Simulation summary

Crystal & Space group & Functional & Result \\
\hline
tetragonal TiCo$_{2}$Pd & P4/mmm, no. 123 & r2SCAN with spin–orbit coupling & magnetic anisotropy energy density 0.62 MJ/m³; E$_{MAE}$ 0.099 meV per magnetic atom; anisotropy field 3.7 T; dimensionless magnetic hardness (κ) 2.11; theoretical maximum energy product 34 kJ/m³ \\
orthorhombic Ba$_{2}$CeHgSe$_{5}$ & Cmc2$_{1}$, no. 36 & r2SCAN+rVV10 & electric field gradient (EFG) V$_{zz}$ at mercury nuclei 38.6 ×10²¹ V/m²; η$_{Q}$(Hg) 0.43; Hg quadrupolar coupling constant C$_{Q}$ (absolute value) 362 MHz; max. NQR freq. (Hg) 186 MHz \\
rhombohedral Y$_{2}$Co$_{7}$ & R$\bar{3}$m, no. 166 & r2SCAN & unscreened plasma frequency 3.04 eV; rms band velocity at the Fermi level 2.65 ×10⁵ m/s; ρλ 17.6 ×10⁻¹⁶ Ω m²; ħω_p,min 2.98 eV; maximum Drude plasma frequency 3.16 eV; resistivity scaling figure of merit ρλ for the best axis 17.1 ×10⁻¹⁶ Ω m² \\
orthorhombic Ce$_{2}$OsN$_{3}$ & Immm, no. 71 & r2SCAN & electric field gradient (EFG) V$_{zz}$ at osmium nuclei -37.2 ×10²¹ V/m²; η$_{Q}$(Os) 0.77; Os quadrupolar coupling constant C$_{Q}$ (absolute value) 774 MHz; max. NQR freq. (Os) 424 MHz \\
orthorhombic Ti$_{3}$RhPd$_{2}$ & Pmmm, no. 47 & r2SCAN & DOS at E$_{F}$ 0.96 per eV per atom; γ$_{band}$ 13.56 mJ/(mol K²) \\
rhombohedral Ca$_{2}$Co$_{2}$Ni$_{15}$ & R$\bar{3}$m, no. 166 & r2SCAN with spin–orbit coupling & magnetic anisotropy energy density 0.014 MJ/m³; E$_{MAE}$ 0.0012 meV per magnetic atom \\
monoclinic BiMnF$_{5}$ & C2/c, no. 15 & r2SCAN with spin–orbit coupling & magnetic anisotropy energy density 0.046 MJ/m³; E$_{MAE}$ 0.026 meV per magnetic atom \\
Mg$_{3}$P$_{2}$ (110)/Bi$_{2}$O$_{2}$Se (103) & - & r2SCAN+rVV10 with HSE06 band edges & CBO (Mg$_{3}$P$_{2}$ − Bi$_{2}$O$_{2}$Se) 1.30 eV \\